{"compound": "PbMoF6", "space_group": "R-3, rhombohedral", "method": "DFT-PBEsol", "lowest optical-branch frequency at the BZ center (negative for an imaginary mode) [cm-1]": 59.39}
{"compound": "TiTeSe2S2", "space_group": "P-1", "system": "+3.6% biaxial strain in the (100) plane", "method": "r2SCAN+D3(BJ)", "calculated minimum vertical band gap [eV]": 0.362}
{"compound": "GdSnS", "space_group": "P4/nmm, tetragonal", "method": "DFT-HSE06", "electronic density of states near the Fermi level (within about 0.2 eV) [states/eV per atom]": 0.332, "spin polarization around the Fermi energy [%]": -3.35, "largest on-site spin moment [μ_B]": 7.030}
{"compound": "LiCuAl2Se4", "space_group": "I-4, tetragonal", "method": "LC-ωPBE", "volume [Å³ per atom]": 21.7}
{"compound": "zinc-blende SiGe", "system": "applied [001]–[110] shear of +4.5%", "method": "vdW-DF-cx", "calculated minimum vertical band gap [eV]": 1.075}
{"compound": "HfTi2ZrN4", "space_group": "P3m1, trigonal", "system": "at the lattice parameters of HfTi2MoN4", "method": "DFT-HSE06", "electronic density of states near the Fermi level (within about 0.2 eV) [states/eV per atom]": 0.261}
{"compound": "K3La3S3Te2Se", "space_group": "Cm, monoclinic", "method": "DFT-PBEsol", "m_h* (harmonic average over directions) [m₀]": 0.683, "isotropic shear modulus μ (Hill approximation) [GPa]": 19.72, "modulus of elasticity (Hill average) [GPa]": 49.49, "frequency of the highest optical mode at Γ in the computed cell [cm-1]": 214.3, "energy of mixing ΔE_mix (reference states: KLaSSe and KLaSTe, both in space group R3m) [meV/atom]": 4.079, "polycrystalline Poisson's ratio ν (Hill average)": 0.255}
{"compound": "ZrNiSi", "space_group": "Imma", "method": "BEEF-vdW", "electronic density of states near the Fermi level (within about 0.2 eV) [states/eV per atom]": 0.962}
{"compound": "Pd3Cu2", "space_group": "R-3m, rhombohedral", "system": "at p = 8 GPa", "method": "DFT-PBEsol", "electronic density of states near the Fermi level (within about 0.2 eV) [states/eV per atom]": 0.876}
{"compound": "MgZnSe2", "space_group": "P-4m2", "system": "at 6 GPa", "method": "PET-OMat-S (machine-learned potential)", "lattice thermal conductivity (κ_xx + κ_yy + κ_zz)/3 at 300 K [W/mK]": 9.205, "phonon thermal conductivity κ_ph in the plane normal to c at 300 K [W/mK]": 9.831, "c-axis component of the lattice thermal conductivity tensor at 300 K [W/mK]": 7.954, "Tr(κ_L)/3 at 300 K with zero isotopic mass variance [W/mK]": 9.564}
{"compound": "YInO3", "space_group": "Pna21", "method": "DFT-r2SCAN", "lowest optical-branch frequency at the BZ center (negative for an imaginary mode) [cm-1]": 73.21, "relative permittivity ε_r (electronic contribution, averaged over directions)": 4.229, "directionally averaged long-wavelength refractive index": 2.056}
{"compound": "zirconium monotelluride", "space_group": "I41md, tetragonal", "method": "DFT-PBEsol", "remark": "without LO-TO splitting", "maximum zone-center phonon frequency (no LO-TO splitting) [cm-1]": 216}
{"compound": "TaWCN", "space_group": "Pm, monoclinic", "method": "mTASK", "electronic density of states near the Fermi level (within about 0.2 eV) [states/eV per atom]": 0.053}
{"compound": "Ni2Bi", "space_group": "Fd-3m", "method": "DFT-HSE06", "lowest optical-branch frequency at the BZ center (negative for an imaginary mode) [cm-1]": 73.97}
{"compound": "MgCu3B", "space_group": "P63/mmc", "method": "DFT-PBEsol", "incompressibility [GPa]": 131}
{"compound": "RhO2F6", "space_group": "P-1", "method": "HISS", "largest on-site spin moment [μ_B]": 1.304}